crystal & system & theory & remark & mean bond length ⟨r⟩ of the stretching bonds [angstrom] \\
\hline
amorphous SiO2 with 4.1 OH per nm² & band of the C-C stretch of CH bonded to two C and Ru (the higher in wavenumber of 2 such; 2 modes per cell) at the reacting site before the step O-H* + O-Ru(C5H5)* → (O)2Ru* + CpH (earlier: RuCp2 binds at O-H and loses Cp as CpH), 1.5 nm² cell & rev-vdW-DF2 & one small patch, and a learned potential made the glass & 1.441 \\